DFT results

Crystal  Symmetry  Theory  Result
Rh2Hf  No. 65  r²SCAN  ρλ figure of merit along the worst transport axis 21.8 ×10⁻¹⁶ Ω m²
Al2Pd2La  No. 139  r²SCAN  ρλ figure of merit along the worst transport axis 25.6 ×10⁻¹⁶ Ω m²
PdNi3Ti2ZrAs4  No. 6  r²SCAN  ρλ figure of merit along the worst transport axis 157 ×10⁻¹⁶ Ω m²
V5Ge3B  No. 193  r²SCAN  ρλ figure of merit along the worst transport axis 40.8 ×10⁻¹⁶ Ω m²
Pd7Ba3Ge4  No. 12  r²SCAN  ρλ figure of merit along the worst transport axis 61.4 ×10⁻¹⁶ Ω m²
Ni2CoSc4  No. 166  r²SCAN  ρλ figure of merit along the worst transport axis 19.3 ×10⁻¹⁶ Ω m²
Mg2RhSi  P63/mmc  r²SCAN  ρλ figure of merit along the worst transport axis 266 ×10⁻¹⁶ Ω m²
Al12Rh4Eu3  No. 194  r²SCAN  ρλ figure of merit along the worst transport axis 78.6 ×10⁻¹⁶ Ω m²; transport spin polarization -29 %
Zn2Ag3Ca  No. 194  r²SCAN  ρλ figure of merit along the worst transport axis 14.4 ×10⁻¹⁶ Ω m²
FeWV2  No. 123  r²SCAN  ρλ figure of merit along the worst transport axis 11.2 ×10⁻¹⁶ Ω m²; transport spin polarization -21 %
InAu2Pd5Ca2  No. 127  r²SCAN  ρλ figure of merit along the worst transport axis 35.5 ×10⁻¹⁶ Ω m²
LaIr4Ge6  I-42m  r²SCAN  ρλ figure of merit along the worst transport axis 742 ×10⁻¹⁶ Ω m²
Pd3NiAs8  No. 148  r²SCAN  ρλ figure of merit along the worst transport axis 49.4 ×10⁻¹⁶ Ω m²
ZrPd8  I4/mmm  r²SCAN  ρλ figure of merit along the worst transport axis 10.8 ×10⁻¹⁶ Ω m²
Ir2Ca2Sb  No. 15  r²SCAN  ρλ figure of merit along the worst transport axis 62.8 ×10⁻¹⁶ Ω m²
Al2GaLa6  No. 71  r²SCAN  ρλ figure of merit along the worst transport axis 40.7 ×10⁻¹⁶ Ω m²
Al3Fe8Nb  No. 156  r²SCAN  ρλ figure of merit along the worst transport axis 21.8 ×10⁻¹⁶ Ω m²; transport spin polarization 26 %
In5AuBa  No. 123  r²SCAN  ρλ figure of merit along the worst transport axis 18.9 ×10⁻¹⁶ Ω m²
Ga4PtRh3  No. 139  r²SCAN  ρλ figure of merit along the worst transport axis 18.1 ×10⁻¹⁶ Ω m²
Bi2Y2Ca  No. 127  r2SCAN+rVV10  ρλ figure of merit along the worst transport axis 84.4 ×10⁻¹⁶ Ω m²
YNi2Al2  P4/nmm  r²SCAN  ρλ figure of merit along the worst transport axis 22.4 ×10⁻¹⁶ Ω m²
Mn2PtGe  P4/mmm  r²SCAN  ρλ figure of merit along the worst transport axis 18.7 ×10⁻¹⁶ Ω m²
Y2Au2Zn  P4/mbm  r²SCAN  ρλ figure of merit along the worst transport axis 17.5 ×10⁻¹⁶ Ω m²
BiGa2Hf5  No. 140  r²SCAN  ρλ figure of merit along the worst transport axis 23.3 ×10⁻¹⁶ Ω m²
NiCoCaB2  No. 119  r²SCAN  ρλ figure of merit along the worst transport axis 18.0 ×10⁻¹⁶ Ω m²
InZnIr2  No. 123  r²SCAN  ρλ figure of merit along the worst transport axis 15.4 ×10⁻¹⁶ Ω m²
Cu9Mg3La2  No. 21  r²SCAN  ρλ figure of merit along the worst transport axis 20.4 ×10⁻¹⁶ Ω m²
Ga5Zn3Ba4  No. 187  r²SCAN  ρλ figure of merit along the worst transport axis 444 ×10⁻¹⁶ Ω m²; transport spin polarization -3 %
GaAu2Cu6  No. 12  r²SCAN  ρλ figure of merit along the worst transport axis 14.2 ×10⁻¹⁶ Ω m²
Eu4KF10  No. 87  r²SCAN  ρλ figure of merit along the worst transport axis 165 ×10⁻¹⁶ Ω m²; transport spin polarization 100 %
Mg8La  No. 139  r²SCAN  ρλ figure of merit along the worst transport axis 33.6 ×10⁻¹⁶ Ω m²
Ga2CuY  No. 63  r²SCAN  ρλ figure of merit along the worst transport axis 15.8 ×10⁻¹⁶ Ω m²